Crystal; Space group; System; Method; Remark; Result
Ru-site Be in amorphous Ru37Ta37N26; -; site-averaged; r2SCAN meta-GGA; a learned potential made the glass; "Be magnetic moment 0 μB; distance between Be and the closest atom 2.03 Å"
Ti2AlC; P63/mmc; beryllium interstitial migration; r2SCAN meta-GGA; -; "m_Be, lowest-energy state 0 μB; ΔV_rel (ground state) 3.8 Å³; shortest Be-Al distance in the lowest-energy state 2.20 Å; shortest Be-Ti distance in the lowest-energy state 2.81 Å"